Computed values

HSE06 + SOC run on Zn2MgN2 (P-3m1), hole-type charge carriers finished: absolute Seebeck coefficient S(T = 900 K) at doping level N = 1e+18 cm⁻³ = 738 uV/K, absolute Seebeck coefficient S(T = 900 K) at doping level N = 1e+19 cm⁻³ = 540 uV/K, absolute Seebeck coefficient S(T = 900 K) at doping level N = 1e+20 cm⁻³ = 344 uV/K, absolute Seebeck coefficient S(T = 900 K) at doping level N = 1e+21 cm⁻³ = 170 uV/K
r2SCAN + SOC run on GaYF6 (Fm-3m), hole-type charge carriers finished: absolute Seebeck coefficient S(T = 900 K) at doping level N = 1e+18 cm⁻³ = 908 uV/K, absolute Seebeck coefficient S(T = 900 K) at doping level N = 1e+19 cm⁻³ = 710 uV/K, absolute Seebeck coefficient S(T = 900 K) at doping level N = 1e+20 cm⁻³ = 512 uV/K, absolute Seebeck coefficient S(T = 900 K) at doping level N = 1e+21 cm⁻³ = 313 uV/K
r2SCAN + SOC run on AuHoGe (P63mc), electrons as charge carriers (remark: The undoped crystal's own electrons and holes change the coefficient by 10 μV/K or more up to 10²¹ per cm³ at 300 K, up to 10²¹ at 600 K and up to 10²¹ at 900 K, and the second set's often at heavier doping and lower temperature too. Those values hang on the overlap, and on giving electrons and holes the same relaxation time. r2SCAN can close a real gap. In the DFT code and without spin-orbit coupling, HSE06 gives these bands no gap) finished: absolute Seebeck coefficient S(T = 900 K) at doping level N = 1e+18 cm⁻³ = -21 uV/K, absolute Seebeck coefficient S(T = 900 K) at doping level N = 1e+19 cm⁻³ = -22 uV/K, absolute Seebeck coefficient S(T = 900 K) at doping level N = 1e+20 cm⁻³ = -33 uV/K, absolute Seebeck coefficient S(T = 900 K) at doping level N = 1e+21 cm⁻³ = -89 uV/K
r2SCAN + SOC run on In4IrCa (Pmma), electrons as charge carriers (remark: The undoped crystal's own electrons and holes change the coefficient by 10 μV/K or more up to 10²¹ per cm³ at 300 K, up to 10²¹ at 600 K and up to 10²¹ at 900 K, and the second set's often at heavier doping and lower temperature too. Those values, of which some even have their sign reversed, hang on the overlap, and on giving electrons and holes the same relaxation time. HSE06 gives these bands no gap) finished: absolute Seebeck coefficient S(T = 900 K) at doping level N = 1e+18 cm⁻³ = 3 uV/K, absolute Seebeck coefficient S(T = 900 K) at doping level N = 1e+19 cm⁻³ = 3 uV/K, absolute Seebeck coefficient S(T = 900 K) at doping level N = 1e+20 cm⁻³ = 3 uV/K, absolute Seebeck coefficient S(T = 900 K) at doping level N = 1e+21 cm⁻³ = 7 uV/K
r2SCAN + SOC run on ZrCa6S8 (Fm-3m), hole-type charge carriers finished: absolute Seebeck coefficient S(T = 900 K) at doping level N = 1e+18 cm⁻³ = 748 uV/K, absolute Seebeck coefficient S(T = 900 K) at doping level N = 1e+19 cm⁻³ = 549 uV/K, absolute Seebeck coefficient S(T = 900 K) at doping level N = 1e+20 cm⁻³ = 353 uV/K, absolute Seebeck coefficient S(T = 900 K) at doping level N = 1e+21 cm⁻³ = 168 uV/K
r2SCAN + SOC run on SnRb4O4 (P-1), electrons as charge carriers finished: absolute Seebeck coefficient S(T = 900 K) at doping level N = 1e+18 cm⁻³ = -527 uV/K, absolute Seebeck coefficient S(T = 900 K) at doping level N = 1e+19 cm⁻³ = -331 uV/K, absolute Seebeck coefficient S(T = 900 K) at doping level N = 1e+20 cm⁻³ = -150 uV/K
r2SCAN + SOC run on Rb2U3O14Te2 (P-1), electrons as charge carriers (remark: The electrons are so heavy that they may hop rather than move in bands, which the calculation assumes) finished: absolute Seebeck coefficient S(T = 900 K) at doping level N = 1e+18 cm⁻³ = -858 uV/K, absolute Seebeck coefficient S(T = 900 K) at doping level N = 1e+19 cm⁻³ = -664 uV/K, absolute Seebeck coefficient S(T = 900 K) at doping level N = 1e+20 cm⁻³ = -465 uV/K, absolute Seebeck coefficient S(T = 900 K) at doping level N = 1e+21 cm⁻³ = -264 uV/K
r2SCAN + SOC run on ZnAg2GeTe4 (I-4), hole-type charge carriers (remark: The undoped crystal's own electrons and holes change the coefficient by 10 μV/K or more up to 10¹⁹ per cm³ at 600 K and up to 10¹⁹ at 900 K, and the second set's often at heavier doping and lower temperature too. Those values, of which some even have their sign reversed, hang on the gap, and on giving electrons and holes the same relaxation time. r2SCAN usually makes a gap too narrow. HSE06 gives these bands a gap of 0.72 eV) finished: absolute Seebeck coefficient S(T = 900 K) at doping level N = 1e+18 cm⁻³ = -14 uV/K, absolute Seebeck coefficient S(T = 900 K) at doping level N = 1e+19 cm⁻³ = 154 uV/K, absolute Seebeck coefficient S(T = 900 K) at doping level N = 1e+20 cm⁻³ = 213 uV/K, absolute Seebeck coefficient S(T = 900 K) at doping level N = 1e+21 cm⁻³ = 89 uV/K
HSE06 + SOC run on TiCa2SiO6 (Fm-3m), electrons as charge carriers finished: absolute Seebeck coefficient S(T = 900 K) at doping level N = 1e+18 cm⁻³ = -806 uV/K, absolute Seebeck coefficient S(T = 900 K) at doping level N = 1e+19 cm⁻³ = -608 uV/K, absolute Seebeck coefficient S(T = 900 K) at doping level N = 1e+20 cm⁻³ = -410 uV/K, absolute Seebeck coefficient S(T = 900 K) at doping level N = 1e+21 cm⁻³ = -220 uV/K
HSE06 + SOC run on C4H6ClCuN10 (P2/c), electrons as charge carriers (remark: The electrons are so heavy that they may hop rather than move in bands, which the calculation assumes) finished: absolute Seebeck coefficient S(T = 900 K) at doping level N = 1e+18 cm⁻³ = -583 uV/K, absolute Seebeck coefficient S(T = 900 K) at doping level N = 1e+19 cm⁻³ = -551 uV/K, absolute Seebeck coefficient S(T = 900 K) at doping level N = 1e+20 cm⁻³ = -354 uV/K, absolute Seebeck coefficient S(T = 900 K) at doping level N = 1e+21 cm⁻³ = -150 uV/K
HSE06 + SOC run on Bi5CuS8 (C2), holes finished: absolute Seebeck coefficient S(T = 900 K) at doping level N = 1e+18 cm⁻³ = -88 uV/K, absolute Seebeck coefficient S(T = 900 K) at doping level N = 1e+19 cm⁻³ = 30 uV/K, absolute Seebeck coefficient S(T = 900 K) at doping level N = 1e+20 cm⁻³ = 259 uV/K, absolute Seebeck coefficient S(T = 900 K) at doping level N = 1e+21 cm⁻³ = 106 uV/K
HSE06 + SOC run on GaZn3AgS5 (P1), hole-type charge carriers finished: absolute Seebeck coefficient S(T = 900 K) at doping level N = 1e+18 cm⁻³ = 731 uV/K, absolute Seebeck coefficient S(T = 900 K) at doping level N = 1e+19 cm⁻³ = 533 uV/K, absolute Seebeck coefficient S(T = 900 K) at doping level N = 1e+20 cm⁻³ = 336 uV/K, absolute Seebeck coefficient S(T = 900 K) at doping level N = 1e+21 cm⁻³ = 150 uV/K